{"compound": "KSbO3-type La3Ir3O11", "method": "DFT-r2SCAN", "remark": "without LO-TO splitting", "highest optical phonon frequency at Γ [cm^-1]": 642}
{"compound": "Sc5Sb4Te", "space_group": "I4/m", "method": "r2SCAN+rVV10", "remark": "without LO-TO splitting", "highest optical phonon frequency at Γ [cm^-1]": 221}